{"formula": "Zn4Hg2SeSTe4", "sg": "No. 5", "xc": "LDA", "remark": "doubtful: it includes the strain energy of another functional's geometry", "formation energy [eV per atom]": -0.35}
{"formula": "ZrSi2N4", "sg": "I-42d", "xc": "PET-OMat-S (machine-learned potential)", "formation energy [eV per atom]": -1.17}
{"formula": "TaVS5", "sg": "No. 6", "xc": "PBE", "formation energy [eV per atom]": -0.49}
{"formula": "In2Ga2AlP5", "sg": "No. 160", "xc": "PET-OMat-S (machine-learned potential)", "formation energy [eV per atom]": -0.36}
{"formula": "ScAlN2", "sg": "R-3m", "case": "R-3m order with 12% unlike pairs", "xc": "PBEsol", "formation energy [eV per atom]": -1.66}
{"formula": "SnZn3S2Se2", "case": "2D form", "xc": "MACE-MPA-0 (machine-learned potential)", "formation energy [eV per atom]": -0.41}
{"formula": "Ta5MoC3N3", "sg": "Imm2", "xc": "r²SCAN", "remark": "doubtful: it includes the strain energy of another functional's geometry", "formation energy [eV per atom]": -0.79}
{"formula": "CdHgZn2S4", "sg": "No. 156", "case": "P3m1-ordered, unlike-pair fraction 30%", "xc": "PBE", "remark": "doubtful: it includes the strain energy of another functional's geometry", "formation energy [eV per atom]": -0.58}
{"formula": "Pt4Ni2Ge3", "sg": "Amm2", "xc": "PET-OMat-S (machine-learned potential)", "formation energy [eV per atom]": -0.36}
{"formula": "In2Al4Sb3As3", "sg": "No. 8", "xc": "r²SCAN", "formation energy [eV per atom]": -0.37}
{"formula": "GaAl5Sb6", "sg": "No. 6", "xc": "PBEsol", "formation energy [eV per atom]": -0.11}
{"formula": "HfTaNb2N4", "sg": "No. 156", "xc": "LAK", "remark": "doubtful: it includes the strain energy of another functional's geometry", "formation energy [eV per atom]": -1.29}
{"formula": "ScB3N4", "sg": "No. 25", "xc": "SevenNet-0 (machine-learned potential)", "remark": "doubtful: it includes the strain energy of another functional's geometry", "formation energy [eV per atom]": -0.66}
{"formula": "HfMn6Sn6", "sg": "No. 191", "xc": "r²SCAN", "remark": "doubtful: it includes the strain energy of another functional's geometry", "formation energy [eV per atom]": -0.07}
{"formula": "Sn2Ge3Se4Te", "sg": "No. 107", "xc": "r²SCAN", "remark": "doubtful: it includes the strain energy of another functional's geometry", "formation energy [eV per atom]": -0.19}
{"formula": "CuNbO3", "sg": "No. 63", "xc": "PBE", "remark": "doubtful: it includes the strain energy of another functional's geometry", "formation energy [eV per atom]": -1.81}
{"formula": "YGaAlN3", "sg": "No. 8", "case": "Cm-ordered, unlike-pair fraction 29%", "xc": "PET-MAD-S 1.6 (machine-learned potential)", "formation energy [eV per atom]": -1.35}
{"formula": "AgCu2Al", "sg": "F-43m", "xc": "revPBE", "formation energy [eV per atom]": -0.06}
{"formula": "NbSiC2", "sg": "No. 160", "xc": "PBE", "formation energy [eV per atom]": 0.09}
{"formula": "ordered PbSe0.5S0.5", "sg": "No. 99", "xc": "PET-OMAD-S (machine-learned potential)", "remark": "doubtful: it includes the strain energy of another functional's geometry", "formation energy [eV per atom]": -0.53}
{"formula": "Zr5SiN8", "sg": "No. 166", "xc": "PET-OMat-S (machine-learned potential)", "formation energy [eV per atom]": -1.33}
{"formula": "Sn3C3Si2", "sg": "P3m1", "xc": "PET-MAD-S 1.6 (machine-learned potential)", "formation energy [eV per atom]": 0.72}
{"formula": "KScZr2O6", "sg": "No. 25", "xc": "LAK", "formation energy [eV per atom]": -3.38}
{"formula": "ordered Ta1.5Nb0.5O5", "sg": "No. 6", "xc": "LDA", "formation energy [eV per atom]": -2.97}
{"formula": "Ge2BiSbSe5", "sg": "No. 160", "xc": "SevenNet-l3i5 (machine-learned potential)", "remark": "doubtful: it includes the strain energy of another functional's geometry", "formation energy [eV per atom]": -0.26}
{"formula": "SrTi2Si2", "sg": "No. 164", "xc": "PET-OMat-S (machine-learned potential)", "formation energy [eV per atom]": -0.20}
{"formula": "PdPt3", "sg": "Fm-3m", "xc": "PET-OMat-S (machine-learned potential)", "formation energy [eV per atom]": 0.05}
{"formula": "Si5Sn", "sg": "No. 155", "xc": "PW91", "formation energy [eV per atom]": 0.48}
{"formula": "Hf4CP4", "sg": "No. 139", "xc": "PBEsol", "formation energy [eV per atom]": -0.49}
{"formula": "Sc4AlInN6", "sg": "No. 5", "xc": "PBEsol", "remark": "doubtful: it includes the strain energy of another functional's geometry", "formation energy [eV per atom]": -1.51}
{"formula": "Ge3CoP3", "sg": "No. 4", "xc": "PBE", "formation energy [eV per atom]": -0.21}
{"formula": "SrCdO2", "sg": "No. 123", "xc": "PBEsol", "formation energy [eV per atom]": -1.92}